We ran r2SCAN+U+rVV10 on LiTlFe2I8 (space group No. 12) and found that its size of the spin moment per iron atom with spin-orbit interaction included is 3.80 μ_B. When La2NSeF (space group No. 12) is calculated with r2SCAN meta-GGA, the single-crystal elastic constant C11 is 90.9 GPa, the single-crystal elastic constant C12 is 23.1 GPa, the single-crystal elastic constant C13 is 38.1 GPa, the single-crystal elastic constant C22 is 137 GPa, the single-crystal elastic constant C23 is 58.5 GPa and the single-crystal elastic constant C33 is 135 GPa. We ran r2SCAN meta-GGA on SrMg16Al12 (space group R3m) and found that its calculated bandgap is 0.00 eV. When Tl3Sm2DyS6 (space group No. 12) is calculated with r2SCAN+rVV10, the electron density-of-states effective mass is 3.9 mₑ, the electron effective density of states (Nc) at 300 K is 1.9e+20 cm^-3, the energy difference between the first and second conduction bands is 0.04 eV, the hole effective mass is 0.36 mₑ, the DOS effective mass m*_DOS (holes) is 0.39 mₑ and the effective DOS N_v (T = 300 K) is 6e+18 cm^-3. When Ag5AuIn2 (space group No. 55) is calculated with r2SCAN meta-GGA, the Im ε_inter at ħω = 3 eV is 4.4 and the Im ε_inter at ħω = 5 eV is 3.6. We ran r2SCAN+rVV10 on C11H8Cl2N2OZn (space group C2/c) and found that its electron density-of-states effective mass is 4.8 mₑ, its electron effective density of states (Nc) at 300 K is 2.7e+20 cm^-3, its energy difference between the first and second conduction bands is 0.01 eV, its hole effective mass is 4.4 mₑ, its DOS effective mass m*_DOS (holes) is 4.0 mₑ and its effective DOS N_v (T = 300 K) is 2e+20 cm^-3. When Fr2LiGdAt6 (space group Fm-3m) is calculated with r2SCAN+rVV10 shifted to the HSE06 gap, the static refractive index n(0) is 2.02, the clamped-ion dielectric permittivity ε(∞) is 4.08, the refractive index at 589 nm is 2.09, the Abbe no. is 19, the direct optical absorption onset E_onset at 1 μm⁻¹ is 3.43 eV and the calculated absorption threshold measured from the band-gap energy is 0.07 eV. When RbNaMg2Br6 (space group No. 15) is calculated with r2SCAN+rVV10, the energy above the convex hull is 96 meV per atom, the atomization energy per atom is 3.15 eV per atom and the D_calc is 3.09 g cm⁻³. We ran r2SCAN+rVV10 on Na2SiO2(OH)2·5H2O (space group No. 4) and found that its avg. Bader vol. (Na) is 8.5 Å³, its avg. Bader vol. (H) is 1.7 Å³, its avg. Bader vol. (Si) is 2.8 Å³ and its avg. Bader vol. (O) is 17.6 Å³. We ran r2SCAN meta-GGA on CsRhNp2S4 (space group Cmcm) and found that its calculated bandgap is 0.00 eV. We ran r2SCAN meta-GGA on GdAu2Si2 (space group I4/mmm) and found that its maximum ρλ over the transport axes is 20.6 ×10⁻¹⁶ Ω m². We ran r2SCAN shifted to the HSE06 gap on HoBi(AsO4)2 (space group No. 119) and found that its n_o(589 nm) is 1.95 and its index of refraction for c-polarized light (589 nm) is 2.02. When CaHf8S16 (space group P-3m1) is calculated with r2SCAN+rVV10, the Drude plasma frequency is 2.31 eV, the r.m.s. Fermi speed is 3.68 ×10⁵ m/s, the interconnect figure of merit ρλ is 35.1 ×10⁻¹⁶ Ω m², the lowest plasma frequency ω_p is 0.15 eV, the ω_p,max is 2.83 eV and the ρ_0λ along the best axis is 23.4 ×10⁻¹⁶ Ω m². When LaPdPtSi (space group P4/nmm) is calculated with r2SCAN meta-GGA, the Im ε_inter at ħω = 0.5 eV is 50, the Im ε_inter at ħω = 0.75 eV is 20, the Im ε_inter at ħω = 1 eV is 14, the Im ε_inter at ħω = 1.25 eV is 14, the Im ε_inter at ħω = 1.5 eV is 13 and the Im ε_inter at ħω = 2 eV is 15. We ran r2SCAN meta-GGA on Ti2GaN (space group P63/mmc) and found that its g(E_F) is 0.41 per eV per atom. We ran r2SCAN+rVV10 on C8H8Br2CoN2S2 (space group No. 15) and found that its total magnetic moment per atom is 0.00 μB/atom.